Compound	Space group	Method	States at the Fermi level [per eV per atom]
Mg₂SbN	P6₃/mmc	r2SCAN meta-GGA	0.099
Hf₃Ti₄Sn₂	C2/m	r2SCAN meta-GGA	0.59
Sc5RhPd2	Pbam	r2SCAN meta-GGA	0.65
La₂MgAu₄Ge₃	P4̄m2	r2SCAN meta-GGA	0.33
Co₃Ir	Pmmm	r2SCAN meta-GGA	0.74
Ti₂MnNiRh₂Al₂	P4̄m2	r2SCAN meta-GGA	0.36
SrInGe	P6₃/mmc	r2SCAN meta-GGA	0.26
CuPd₂PtO₆	Cmmm	r2SCAN+U	0.15
Y2PdAu	P4/mmm	r2SCAN meta-GGA	0.67
Nb₆GaSb	Pm3̄	r2SCAN meta-GGA	1.20
MgAg9Ga2	P4/mmm	r2SCAN meta-GGA	0.28
Mg₃Rh₃Bi	R3̄m	r2SCAN meta-GGA	0.49
LaY2Co6	P6/mmm	r2SCAN meta-GGA	0.26
LaMg₅In₇	Imm2	r2SCAN meta-GGA	0.38
SrYMg₂	P4/mmm	r2SCAN meta-GGA	0.85
BaCo₂Ga₂	Fddd	r2SCAN meta-GGA	0.20
YPdPt2Ga2	P-3m1	r2SCAN meta-GGA	0.37
La3Au2In3	P-62m	r2SCAN meta-GGA	0.62
InSn2Sb	I-42d	r2SCAN+rVV10	0.015
Zr5PdZn4	P4/mmm	r2SCAN meta-GGA	0.43
Ba₂Ag₄ZnGa₃	P4̄m2	r2SCAN meta-GGA	0.68
Pd₈Ge₂Sb	C2/m	r2SCAN meta-GGA	0.40
Hf3Zr3FeSn2	P-62m	r2SCAN meta-GGA	0.82
BaIrAuSb₂	P4/nmm	r2SCAN+rVV10	0.37